[DFT-HSE06] baddeleyite-type hafnium(IV) oxide, substitutional Nb on the Hf site, net spin 1 μB at charge 0 and 2 μB at charge -1 (remark: the host also self-traps holes; such energies were too low in their lab check): vertical photoluminescence energy for hole capture at charge -1 = 3.61 eV, vertical photoionization energy for hole emission from charge state 0 = 5.43 eV
[HISS] low quartz (silicon(IV) oxide), pair made of a F interstitial and a H interstitial, net spin 1 μB at charge +1 and 0 μB at charge 0, in a metastable form at charge 0 (remark: such values missed their lab check): vertical emission energy for radiative electron capture at charge state +1 = 5.73 eV, vertical photoionization energy for hole emission from charge state +1 = 3.25 eV